Computed values

| crystal | symmetry | measured | method | remark | enthalpy of formation [eV atom⁻¹] |
|---|---|---|---|---|---|
| Be1 S4 Zn3 | R3m | - | GGA-PBEsol | - | -0.86 |
| Sr2LaTaO6 | R-3 | - | LDA | - | -3.47 |
| Al1 Mo2 | Cmcm | - | optB86b-vdW | doubtful: it includes the strain energy of another functional's geometry | -0.10 |
| TiVSi2 | P2/m | - | HSE | doubtful: it includes the strain energy of another functional's geometry | -0.47 |
| Al1 Ba1 Cd1 | I4/mmm | - | HSE | - | -0.23 |
| Cu1 Ga1 Ni2 | P4/mmm | - | r2SCAN+rVV10 | - | -0.27 |
| L12 Cu3Al | Pm-3m | Cu3Al (phase not stated): formation enthalpy = -16.8 kcal/mol, or -0.182 eV/atom (298 K) | rSCAN | doubtful: it includes the strain energy of another functional's geometry | -0.18 |
| Cd1 F6 Th1 | Fm-3m | - | r²SCAN | - | -3.60 |
| Ca1 In1 N1 Y2 | P4/mmm | - | GGA-PBEsol | - | -1.02 |
| Ir1 Si1 Ta1 | F-43m | - | RPA@r2SCAN | - | -0.71 |
| As1 B4 P1 Sb2 | R3m | - | r²SCAN | - | 0.13 |
| Bi1 F6 Fr1 | R-3 | - | GGA-PBEsol | - | -2.22 |
| Ag1 Ba2 | I4/mmm | - | BEEF-vdW | - | -0.22 |
| Hf4N4At3Br | Fmm2 | - | r2SCAN+D3(BJ) | - | -1.75 |
| N3 Nb1 Zr2 | P-3m1 | - | LAK | doubtful: it includes the strain energy of another functional's geometry | -1.51 |
| Ca1 Ru1 Y2 | P4/mmm | - | PET-OMat-S (machine-learned potential) | - | -0.19 |